## MgCoSn in Pnma, No. 62
r2SCAN meta-GGA results
elastic modulus c44: 42.9 GPa
elastic modulus c55: 53.3 GPa
elastic modulus c66: 46.9 GPa

## Pd6Cu2Ge in C2/m, No. 12
r2SCAN meta-GGA results
dNN(Pd–Ge): 2.49 angstrom
dNN(Pd–Cu): 2.56 angstrom

## Rb2SrSnO4 in I-4, No. 82
r2SCAN meta-GGA results
dNN(Sn–O): 1.97 angstrom
dNN(Sr–O): 2.37 angstrom
dNN(Rb–O): 2.79 angstrom

## LiTl2VBr6 in P-1, No. 2
r²SCAN+U+rVV10 results
formation energy: -1.16 eV atom⁻¹

## Sr2Pt6AlP in R-3m, No. 166
r2SCAN meta-GGA results
formation energy: -0.90 eV atom⁻¹

## Li2GaAlSi2O8·2H2O in P21
r2SCAN meta-GGA results
b-axis hole mass mh,b: 24 m_0
hole effective mass along [101]: 27 m_0

## C30H38S12 in P-1
r²SCAN+rVV10 results
formation energy: -0.02 eV atom⁻¹

## La3AuS6 in P-1, No. 2
r²SCAN+rVV10 results
average Bader volume of La: 21.1 Å^3
average Bader volume of Au: 22.6 Å^3
average Bader volume of S: 28.3 Å^3

## Ca6ZrS8 in Fm-3m, No. 225
r²SCAN + SOC results
spin-splitting parameter α of the conduction band: 0.00 eV Å

## InGaBi in P2_1/m, No. 11
r²SCAN+rVV10 results
reflectance at a wavelength of 450 nm: 81 %
reflectance at a wavelength of 550 nm: 78 %
reflectance at a wavelength of 633 nm: 77 %
reflectance at a wavelength of 650 nm: 76 %

## pyrochlore Gd2Ge2O7
r2SCAN meta-GGA results
E above hull: 10 meV atom⁻¹
cohesive energy: 6.02 eV atom⁻¹
density: 7.58 g/cm^3
experiment: Gd2Ge2O7 (phase not stated): density 6.7 g/cm³

## C6H2CdN2O4 in P2_1/c, No. 14
r²SCAN+rVV10 results
electric field gradient (EFG) Vzz at cadmium nuclei: 4.20 ×10²¹ V/m²
η of the EFG at Cd: 0.72